First-principles data

cubic Y₂O₃, Al–N defect pair (Al_Y–N_O), q = +2, point group C1 / PBEsol at r²SCAN's lattice / bond length N-O (at the defect) 1.399 Å / mean distance from Al to 3 O neighbours (for the defect's Al) 1.821 Å